Calculated properties

We ran r²SCAN on ReP$_2$O$_7$ (space group P2$_1$, No. 4) and found that its ΔE$_f$ is -2.08 eV atom⁻¹.
We ran r²SCAN on Fe$_2$HfAl (space group Fm-3m, No. 225) and found that its ΔE$_f$ is -0.17 eV atom⁻¹.
When Ba$_2$CuSi$_3$ (space group Fddd, No. 70) is calculated with r²SCAN, the ΔE$_f$ is -0.50 eV atom⁻¹.
When YAcUO$_6$ (space group P-31c, No. 163) is calculated with r²SCAN, the ΔE$_f$ is -3.62 eV atom⁻¹.
When BaNiSi (space group Pnma, No. 62) is calculated with r²SCAN, the ΔE$_f$ is -0.53 eV atom⁻¹.
When LuRu2Si2 (space group I4/mmm) is calculated with r²SCAN, the ΔE$_f$ is -0.93 eV atom⁻¹.
We ran r²SCAN on Ta$_2$FeRu (space group Fm-3m, No. 225) and found that its ΔE$_f$ is -0.23 eV atom⁻¹.
When CaLa$_5$Al$_3$ (space group P6$_3$/mcm, No. 193) is calculated with r²SCAN, the ΔE$_f$ is -0.29 eV atom⁻¹.
We ran r²SCAN on HoSeF (space group Pnma, No. 62) and found that its ΔE$_f$ is -3.22 eV atom⁻¹.
We ran r²SCAN on Hf$_3$Co$_2$ (space group Immm, No. 71) and found that its ΔE$_f$ is -0.16 eV atom⁻¹.
We ran r²SCAN on Mg$_3$Ir$_2$Cu (space group Cmmm, No. 65) and found that its ΔE$_f$ is -0.29 eV atom⁻¹.
We ran r²SCAN on SrPtSnSi$_2$ (space group I4mm, No. 107) and found that its ΔE$_f$ is -0.61 eV atom⁻¹.